Calculated properties

When an O vacancy with added 2 H near the interface of amorphous Al2O3 on β-Ga2O3(-201) (3.1 Å into the amorphous Al2O3 from interface 1) is calculated with hybrid DFT (HSE06) (remark: one site in one model; the passivant doesn't stay bonded at the defect; its depth differs with its charge; this method missed its lab check), the ε(+4/+2) above the β-Ga₂O₃ valence band maximum is 3.03 eV.

When a V_O–H complex near the a-SiO₂/β-Ga₂O₃(2̄01) interface (1.0 Å into β-Ga₂O₃ from interface 1) is calculated with hybrid DFT (HSE06) (remark: one site in one model; a metastable level; the passivant doesn't stay bonded at the defect; its depth differs with its charge; this method missed its lab check), the ε(+2/+1) above the β-Ga₂O₃ valence band maximum is 1.32 eV.